Formula & System & Theory & Remark & Result \\
\hline
Ru(0001)-p(2×2)-O (θ = 1/4, hcp sites) & Cl atom (bonded to 3 Ru of the surface) of the adsorbed product of the step TiCl4 → TiCl3* + Cl*, θ = 0.99 nm⁻² & RPBE ΔSCF on r2SCAN+rVV10 geometries & its lab check passed, but had no case like this; the product may have lower forms & binding energy Eb of the chlorine 2p3/2 level with respect to the Fermi energy after calibration to one experimental line 198.66 eV \\
Si(100)-(2×1) with two F atoms per dimer, one at each end & Cl atom (bonded to Mo; one of 2 alike) of intact adsorbed MoO2Cl2, θ = 0.85 nm⁻² & r2SCAN ΔSCF on r2SCAN+rVV10 geometries & its lab check passed, but had no case like this; a bond of the surface opens; less sure, as electrons probably drifted into a level that the hole pulls down & Cl 2p3/2 XPS peak position on a binding-energy scale zeroed at the adsorbate-free surface's vacuum level and calibrated with one measured line 204.75 eV \\
dried amorphous SiO2, with strained, exposed Si and 1.4 free OH per nm² & Cl atom (bonded to Si of the surface) of reacted HfCl4 (split into Cl3Hf (on O) and Cl (on Si)), coverage 0.69 per nm² & r2SCAN ΔSCF on r2SCAN+rVV10 geometries & its lab check passed, but had no case like this; one small patch, and a learned potential made the glass; the surface is metastable, as it has a lower form; other products may be lower & Cl 2p3/2 XPS peak position on a binding-energy scale zeroed at the adsorbate-free surface's vacuum level and calibrated with one measured line 206.00 eV \\
bare (001) surface of monoclinic HfO2 & Cl atom (bonded to 2 Hf of the surface) of reacted SiMe3Cl (split into C3H9Si (on O) and Cl (on Hf)), θ = 0.95 nm⁻² & r2SCAN ΔSCF on r2SCAN+rVV10 geometries & its lab check passed, but had no case like this; the surface is metastable, as it has a lower form; other products may be lower & Cl 2p3/2 XPS peak position on a binding-energy scale zeroed at the adsorbate-free surface's vacuum level and calibrated with one measured line 204.34 eV \\
pristine Ir(111) & Cl atom (in Cl3MoO; bonded to Mo) of reacted MoOCl4 (split into Cl3MoO (on Ir) and Cl (on Ir)), θ = 0.98 nm⁻² & PBEsol ΔSCF on r2SCAN+rVV10 geometries & its lab check passed, but had no case like this; other products may be lower; a charge-transfer final state, so the main line may lie higher & binding energy Eb of the chlorine 2p3/2 level with respect to the Fermi energy after calibration to one experimental line 198.07 eV \\
amorphous InGaZnO4 bearing 6.9 OH groups per square nanometer & Cl atom (in Cl5Si2; bonded to Si; one of 5 alike) of reacted Si2Cl6 (split into Cl5Si2 (on O) and Cl (on Ga)), θ = 0.86 nm⁻² & HSE06 ΔSCF on r2SCAN+rVV10 geometries & its lab check passed, but had no case like this; one small patch, and a learned potential made the glass; the surface is metastable, as it has a lower form; other products may be lower & Cl 2p3/2 XPS peak position on a binding-energy scale zeroed at the adsorbate-free surface's vacuum level and calibrated with one measured line 205.08 eV \\
pristine Al(111) & Cl atom (in Cl2MoO2; bonded to Mo, and to Al of the surface) of reacted MoO2Cl2 (split into ClMo (on Al), 2 × O (on Al) and Cl (on Al)), θ = 0.91 nm⁻² & RPBE ΔSCF on r2SCAN+rVV10 geometries & its lab check passed, but had no case like this; other products may be lower & binding energy Eb of the chlorine 2p3/2 level with respect to the Fermi energy after calibration to one experimental line 198.86 eV \\
bare α-Al2O3(0001) & Cl atom (in Cl4Nb; bonded to Nb, and to Al of the surface; one of 2 alike) of reacted NbCl5 (split into Cl4Nb (on Al and O) and Cl (on Al)), coverage 0.73 per nm² & r2SCAN ΔSCF on r2SCAN+rVV10 geometries & its lab check passed, but had no case like this; other products may be lower & Cl 2p3/2 XPS peak position on a binding-energy scale zeroed at the adsorbate-free surface's vacuum level and calibrated with one measured line 204.49 eV \\